When the (100) face of GaCu2Ca2 in C2/c, #15 (13.7 Å film) is calculated with GGA-PBEsol, the surface energy per unit area is 0.80 J/m².